First-principles data

| compound | space group | system | theory | remark | result |
|---|---|---|---|---|---|
| PtNi₂Cu₂Al₅ | P3m1 | neutral point defect V_Al (next to 6 Al, 1 Cu and 4 Ni), 30-atom supercell, elemental reference states | DFT-LDA | - | formation energy 2.72 eV |
| Pb₃Sn₂S₂Se₃ | Cm | point defect Sb_Pb (site 1 of 3), 1 of 9 replaced | DFT (PBEsol) | doubtful | substitution energy 1.09 eV |
| Al₅As₃Sb₂ | R3m | - | MACE-MPA-0 (machine-learned potential) | - | formation energy -0.32 eV per atom |
| CoAl3 | P4/mmm | (110) surface, 5.8 Å film | DFT-LDA | doubtful: it includes the strain energy of another functional's geometry | surface energy 1.85 J/m² |